hexagonal YAgGe [P-62m] | PET-MAD-S 1.6 (machine-learned potential) | incompressibility 84 GPa
cubic Sr₂PbSnO₆ [Fm-3m], on the lattice of Sr2TiSnO6 | DFT-r2SCAN | mean nearest-neighbour (NN) spacing 2.138 Å | average distance from the Pb site to its 6 nearest neighbors 2.034 Å
tetragonal EuAl₄ [I4/mmm] | DFT-PBEsol | volume per atom 20 Å³/atom
tetragonal AgLi₂N [P4/mmm] | DFT-HSE06 | calculated energy gap 1.3 eV
γ-germanium(IV) nitride [Fd-3m] | HSE06@PBE | calculated min. direct gap 3.388 eV
rhombohedral InCu₃O₂ [R-3m], at 7.5 GPa | PET-OMAD-S (machine-learned potential) (remark: without LO-TO splitting) | highest phonon wavenumber at q = 0 (without LO–TO splitting) 595 cm^-1
tetragonal Tm₄Zr₅Fe₂As₄ [P4/mbm] | DFT-PBE (remark: 4f levels left out) | calculated band gap on the k-point mesh, which may exceed the true gap (0 if below 0.1 eV) 0.00 eV
tetragonal ZrTaC₂ [P4/mmm], +6.75% shear strain between [001] and [110] | PET-OMAD-S (machine-learned potential) (remark: without LO-TO splitting) | highest phonon wavenumber at q = 0 (without LO–TO splitting) 650 cm^-1